A surface Si atom (bonded to 3 Si, and to F of the adsorbate; 5.4 Å below the adsorbate-free surface's top heavy atom) beside reacted F2 (split into 2 × F (on Si)) on Cl-capped Si(111) with Cl bonded 1:1 to the top-layer Si atoms (θ = 0.87 nm⁻²) was studied in r2SCAN+rVV10 (remark: other products may be lower), where its shortest bond length Si-Si equals 2.33 Å, its longest bond length Si-Si equals 2.34 Å and its bond length Si-F (to the adsorbate) equals 1.64 Å.